First-principles data

NiAs-type magnesium telluride in P63/mmc, +1.5% (0001) biaxial strain, out-of-plane dimension fixed / r2SCAN / mean nearest-neighbour (NN) spacing 3.005 Å / shortest Mg–X distance (X in the first shell) 3.005 Å / maximum first-shell bond length around magnesium 3.005 Å
W2IrCo in I4/mmm / SCAN / density of states N(E) averaged over approximately EF ± 0.2 eV 0.428 states/eV per atom / mean Fermi velocity ⟨vF⟩ 7.016 10⁵ m/s
Ca4Sc2Ga4O13 in I-42m / PBEsol / static dielectric constant 7.2
CAsO3 in R-3m / rVV10 / V/N 11.8 Å³ per atom